Calculated properties

At the r2SCAN0 level, Na2InScS4 (P-3m1) shows a computed smallest direct gap of 4.144 eV.
At the DD-RSH-CAM+SOC level, Li3K2I5 (C2/m) (+5.4% [001]/[010] shear strain) shows a computed smallest direct gap of 5.801 eV.
At the GW (G0W0@HSE06) level, ZrSnO4 (I41md) shows a computed smallest direct gap of 4.641 eV.
At the HSE06 level, AgSc3Y2Se8 (R3m) shows a computed smallest direct gap of 2.314 eV.